Simulation summary

crystal & symmetry & system & method & remark & result & measured \\
\hline
β-Si3N4 & P63/m, no. 176 & carbon interstitial (C_i), defect charge -2, N site with CN = 3, host d(N–Si) = 1.73–1.74 Å & r²SCAN & - & q_Bader(N) averaged over 2 atoms 2.6 Å from the defect center -2.29 e; atoms-in-molecules (AIM) charge of one nitrogen atom 2.7 Å from the defect's center -2.31 e; atoms-in-molecules (AIM) charge of one nitrogen atom 2.8 Å from the defect's center -2.30 e; atoms-in-molecules (AIM) charge of one nitrogen atom 3.0 Å from the defect's center -2.23 e; atoms-in-molecules (AIM) charge of one silicon atom 3.0 Å from the defect's center 3.08 e; q_Bader(N) averaged over 2 atoms 3.4 Å from the defect center -2.31 e & - \\
thermal ALD of RuAl on Al-terminated RuAl(100) from Ru(Me-amd)2(CO)2, then Al(CH3)3 & - & doses: 10 Pa for 2 s then 100 Pa for 10 s, with 5 s purges, Me-amd: N,N'-dimethylacetamidinate & a mean-field microkinetic model on optB88-vdW//rev-vdW-DF2 (worse than guessing on published processes) & this model missed its lab check; depends on steps whose barriers are unknown; growth from the precursor alone may be false; the precursor already loosens a ligand as it lands; the model has no sink for the precursor's carbon, so any that stays limits growth; no growth of RuAl, with solid AlN favoured; that may be false, as this functional puts deposition too far uphill; not yet steady & net GPC (Al, 300 °C) 0.030 atoms/nm²; net GPC (Ru, 300 °C) 0.00 atoms/nm² & - \\
Ge + Sr system (two neutral atoms in free space) & - & lowest state found, referenced to the free atoms & scalar-relativistic Hartree-Fock & not checked against measurements & two-body interaction energy at 0.7 Å separation 605.3 eV; two-body interaction energy at 0.8 Å separation 362.6 eV; two-body interaction energy at 0.9 Å separation 230.6 eV; two-body interaction energy at 1 Å separation 152.8 eV; two-body interaction energy at 1.1 Å separation 103.4 eV; two-body interaction energy at 1.2 Å separation 70.64 eV & - \\
Si0.5Ge0.5(100)-(2×1) at 1 ML H coverage (one H on each dimer atom) & - & loss peak (mostly the Ge-H stretch of GeH bonded to three Si) in the infrared difference spectrum (after less before, reacting groups only, field normal to the surface, 20 cm-1 line width) of the step Si-H* + MoO2Cl2 → Si-MoO2Cl* + HCl, 1.2 nm² per periodic cell & r2SCAN+rVV10 & not checked against measurements; this method's intensities are noisy on Si and Ge, and weak ones by twofold or more; one random arrangement of the alloy; the product may have lower forms & infrared (IR) absorption intensity lost per simulation cell, as for one line of the same height 50 km/mol & - \\
amorphous In-Ga-Zn oxide (In:Ga:Zn = 4:2:3) & - & 11 non-hydroxyl O atoms (those within 4 Å of the defect) at interstitial H (charge -1; as a hydroxyl; nearest metals Ga at 2.3 Å, Zn at 2.5 Å, Zn at 2.5 Å, Zn at 2.5 Å and Ga at 2.6 Å) & r²SCAN & not checked against measurements; a learned potential made the glass; it may ionize in a larger cell; metals trap two of the electrons, and in HSE06 such forms are almost never as stable as charge +1; without the cell's charged background, about 0.2 eV higher per unit of positive charge & initial-state ⟨E_B(defect) − E_B(no defect)⟩ for the O 1s level of the same atoms -0.03 eV & - \\
gaseous ZnCl2 & - & from the crystal with space group I-42d, 2 formula units per primitive cell & rev-vdW-DF2 & - & dipole moment 0.00 D; lowest harmonic vibrational frequency 107 cm⁻¹ & - \\
zinc-blende BN & - & carbon hopping between interstitial positions, path: the lowest for long-range travel, charge 0 & r²SCAN & a rival form or path lies close; not checked against measurements & lowest eigenvalue of the saddle-point elastic dipole tensor relative to the orientation-averaged ground state (positive for lattice expansion) -13.1 eV; intermediate principal value of the saddle-point elastic dipole tensor relative to the orientation-averaged ground state (positive = expansive) -8.9 eV; maximum eigenvalue of the elastic dipole difference P_saddle − ⟨P_gs⟩, with ⟨ ⟩ the average over orientations (positive = expansive) 21.5 eV & - \\
nitrogen substituting for oxygen in amorphous InGaZnO4 generated with a cooling rate of 270 K/ps & - & first coordination shell of the O site before defect formation: Ga 1.83 Å, Zn 2.02 Å, In 2.14 Å, In 2.21 Å & r²SCAN & a learned potential made the glass; not checked against measurements, and a related check on crystals missed; one site in one model & E(+1/-1) - E_VBM 0.49 eV & - \\
the gas-phase reaction ZnMe2(NMe3) → ZnMe2 + NMe3 & - & - & PBE0-D3(BJ) & - & length of the Zn-N bond to the dissociating ligand before dissociation 2.387 Å; sum of Wiberg-Mayer bond orders to the leaving ligand 0.07; relaxed force constant of the breaking bond 24 N/m; Bader charge of the leaving ligand in the reactant 0.06 e; electronic dissociation energy to frozen fragments 56 kJ/mol & - \\
Si & - & ruthenium interstitial (Ru_i), charge 0, spin 1, about Td symmetry, nucleus: Si with 4 Si at 2.36 Å, 6.08 Å from the atom with the most spin, mean of 24 alike & PBEsol on HSE06 geometries & - & atomic spin population (Voronoi partitioning) 0.006 electrons & - \\
Mo(110), with half a layer of O in threefold hollows (2×1), after adsorbing 3.6 F per nm² & - & reaction F(g) → F(surface), 1.12 nm² cell & rev-vdW-DF2//r2SCAN+rVV10 & r2SCAN+rVV10 missed its lab check & mean ΔE_rxn from zero up to this coverage -4.97 eV & - \\
decomposition of surface-bound POF3 to surface-bound PF2O and fluorine adatom on Rh(111) & - & - & RPBE//rev-vdW-DF2 & no saddle, as the path falls straight to the products; the reactant is unbound in this method, so this means little & ΔE_max of the proposed path vs. adsorbed reactant 0.15 eV & - \\
ZnO (wurtzite), Cd content 33.3% of cation sites & - & zero stress, single Zn32Cd16O48 SQS, lowest-energy unconstrained switching path found, 48 f.u. reversed & r2SCAN+rVV10 & - & transition-state volume per cation 26.32 Å^3; axial ratio c/a at the transition state 1.562; computed band-gap energy (at the transition state) 0.68 eV & - \\
cyclo[C(C(CH3)2)CHCHC(CH2)CHCH]* + O* → cyclo[C(C(CH2)(CH3))CHCHC(CH2)CHCH]* + OH* on Ru(0001) & - & - & r2SCAN+rVV10//rev-vdW-DF2 & not checked against measurements & reaction energy with each species adsorbed separately 0.23 eV & - \\
GaAs (F-43m) at a substitutional C doping level of 3.4×10²⁰ cm⁻³ (As-site dopant fraction x = 1.56%) & - & neutral dopants in a periodic supercell, undoped r2SCAN lattice parameters, without SOC & LAK on r2SCAN geometries & not checked against measurements & root-mean-square matrix element for hole scattering by dopants, multiplied by the cell volume, at wavevector transfer 0.48 Å⁻¹ and 0.20 eV from the band edge 10 eV Å³ & - \\
Ga2O3 & C2/m, no. 12 & monoclinic β-gallia structure, cell with a > c > b and β = 104° & r²SCAN & - & Bader charge of O (on the site beside 4 Ga) -1.31 e; Bader charge of O (on the site beside 3 Ga) -1.30 e; Bader charge of Ga (on the site beside 6 O) 2.00 e; Bader charge of Ga (on the site beside 4 O) 1.91 e & - \\
HgIn & R-3m, no. 166 & after r2SCAN structural relaxation & r²SCAN & - & a-axis ρ₀λ figure of merit in the constant-mean-free-path approximation 8.87 ×10⁻¹⁶ Ω m²; ρ₀λ product along c (constant mean free path approximation) 7.51 ×10⁻¹⁶ Ω m²; ρ_0λ from the directionally averaged conductivity in the constant-mean-free-path approximation 8.37 ×10⁻¹⁶ Ω m² & - \\
gas-phase reaction [GaH2(OiPr)]2 → 2 GaH2(OiPr) & - & - & CCSD(T)//PBE0-D3(BJ) & not checked against measurements & dissociation enthalpy (T = 298 K) 199.2 kJ/mol & - \\
Si-Ge bond breaking by H2O in the water-solvated SiHF2-GeH3 cluster model of SiGe & - & associative pathway in pure water, 3 extra explicit H2O & LC-ωPBE-D3(BJ)/SMD//B3LYP-D4 & this method missed its lab check & free energy of the pre-reaction complex with respect to the isolated reactants at 25 °C 22.4 kJ/mol; ΔG(separated reactants → TS1) for Si-O formation with 2 H transfers at 25 °C 44.9 kJ/mol; relative Gibbs energy of the intermediate adduct (25 °C, separated reactants taken as zero) 24.2 kJ/mol; ΔG_TS2 (Si-Ge breaking + 2 H transfers, T = 25 °C, relative to the free reactants) 82.1 kJ/mol; G(product complex) − G(separated reactants) at 25 °C -84.5 kJ/mol & - \\
gaseous SnEtCl3 & - & name: trichloro(ethyl)tin & binary-encounter-Bethe (BEB) theory on Hartree-Fock orbitals with an ωB97M-V threshold & not checked against measurements & electron-impact ionisation rate coefficient for Maxwellian electrons at kT = 2 eV 2.4e-16 m³/s; electron-impact ionisation rate coefficient for Maxwellian electrons at kT = 3 eV 2.5e-15 m³/s; electron-impact ionisation rate coefficient for Maxwellian electrons at kT = 5 eV 2e-14 m³/s; electron-impact ionisation rate coefficient for Maxwellian electrons at kT = 10 eV 1.1e-13 m³/s & - \\
amorphous Ta2O5 with 4.7 OH per nm² & - & - & HSE06//r2SCAN+rVV10 & one small patch, and a learned potential made the glass; the surface is metastable, as it has a lower form; a thin slab's edges, which may be those of its other face & valence band maximum relative to vacuum -7.40 eV; conduction band edge position with respect to the vacuum level -2.55 eV & - \\
gas-phase dissociative electron attachment e⁻ + MoCl2(OMe) → MoCl2⁻ + OCH3 & - & - & r2SCAN-D4//ωB97X-D3(BJ) & not checked against measurements & 0 K thermochemical limit for the reaction 1.44 eV & - \\
hydroxyl-covered (0001) face of alpha-Al2O3 bearing 15.3 bridged OH groups per square nanometre & - & C atom (in C8H11O2Si; bonded to H and 2 C; one of 5 alike) of the adsorbed product of the step O-H* + SiPh(OMe)3 → O-SiPh(OMe)2* + MeOH, areal coverage of 0.73 per square nanometer & r2SCAN on r2SCAN+rVV10 geometries & the product may have lower forms & net Bader charge of the carbon atom in the ground state -0.01 e; Bader charge of C with the core hole (hole charge included) -1.24 e; adsorbate Bader electron gain in the core-hole state (overstates charge transfer) 0.11; max–min spread in initial-state C 1s chemical shifts among like atoms 0.13 eV & - \\
MoSi2 & I4/mmm, no. 139 & (110)-oriented surface, 15.8 Å slab model of the C11b structure, cut across an interlayer gap of 2.26 Å, molybdenum and silicon terminating both faces, geometry optimized in a (1×1) cell & r²SCAN & - & work function φ 4.08 eV & MoSi2 (I4/mmm): work function 4.73 eV \\
gaseous H3PO4 & - & name: phosphoric acid & ωB97X-D3(BJ) & - & charge on each OH unit by Hirshfeld partitioning -0.03 e; Hirshfeld atomic charge of P 0.53 e; Hirshfeld charge on the O atom not bonded to H -0.44 e & - \\
free-standing HfO2 slab (parent phase: polar orthorhombic Pca21, orientation: (010), cation layers: 6) & - & polar c axis, coverage of 4 H2O per 26 Å² on each face & r2SCAN+rVV10 & not checked against measurements & mean Bader charge on H2O at the surface with no bonds to cations 0.00 e & - \\
N on O's site in amorphous In-Ga-Zn oxide (In:Ga:Zn = 2:1:1) & - & at an O site originally bonded to Zn at 1.94 Å, In at 2.12 Å, In at 2.14 Å, In at 2.19 Å & r²SCAN & a learned potential made the glass; not checked against measurements, and a related check on crystals missed; one site in one model & reaction energy for filling the oxygen vacancy with ½N2 (charge state 0 → -1, Fermi level at the CBM, negative if favorable) 0.34 eV; reaction energy for filling the oxygen vacancy with ½N2 (charge state +2 → -1, Fermi level at the CBM, negative if favorable) 0.46 eV & - \\
W(110) (clean surface) & - & reaction [C2H6N]* + Hf(OtBu)4 → OtBu* + [C2H6N]Hf(OtBu)3 (Hf(OtBu)4 = tetrakis(tert-butoxo)hafnium) at a full inhibitor layer of bis(dimethylamino)dimethylsilane (bound by SiMe2(NMe2)2 → SiC4H12N* + C2H6N*; 1.3 per nm²), in-plane cell area 1.48 nm² & optB88-vdW//r2SCAN+rVV10 & not checked against measurements; from a constrained structure, not a true saddle & energy of the transition state with respect to the separated reactants 3.19 eV; energy barrier with respect to the adsorbed state 4.36 eV & - \\
perovskite SrTiO3 with 1 Y for Ti and 1 Nb for Ti in 4 formula units & - & lowest arrangement found, stress-free, space group P1, pseudocubic axes a ≤ b ≤ c, single domain at 0 K and fixed strain & LDA & the same calculation in r2SCAN+rVV10 missed its lab check; the cell is polar, so this may be a frozen ferroelectric's response; omits the quantum motion that keeps real SrTiO3 non-polar & average static dielectric constant 46.0; static k-value in the a direction 40.1; static ε_r along b 38.9; static relative permittivity along the c axis 59.0 & - \\
Al3Sc & Pm-3m & free-standing 3.07 nm thick (111) film, 13 atomic layers, with 3.5 H atoms/nm² adsorbed in an ordered layer on the top face, 300 K, current along [10-1], by projection on atomic spheres & r²SCAN & - & G_ads/G_total (ballistic, adsorbed H) 0.1 %; relative contribution of atomic layer 1 from the top (aluminum and scandium) to the ballistic conductance 7.7 %; relative contribution of atomic layer 2 from the top (aluminum and scandium) to the ballistic conductance 7.7 %; relative contribution of atomic layer 3 from the top (aluminum and scandium) to the ballistic conductance 6.2 %; relative contribution of atomic layer 4 from the top (aluminum and scandium) to the ballistic conductance 7.1 %; relative contribution of atomic layer 5 from the top (aluminum and scandium) to the ballistic conductance 8.4 % & - \\
α-cristobalite SiO2(101) with 4.9 NH2 per nm² & - & band of the N-H stretch of weakly hydrogen-bonded NH bonded to two Si (one mode per cell) at the reacting site after the step N-H* + SiMe3(NMe2) → N-SiMe3* + HNMe2, 1.6 nm² cell & r2SCAN+rVV10 & such values missed their lab check in r2SCAN+rVV10; one of several forms of this termination; the product may have lower forms; rough for a hydrogen-bonded group & ν_anh (Morse estimate) 3232 cm⁻¹ & - \\
gas-phase DEA reaction ReO2Cl + e⁻ → ReOCl + O⁻ & - & - & ωB97M-V//ωB97X-D3(BJ) & not checked against measurements & 0 K thermochemical limit for the reaction 5.12 eV & - \\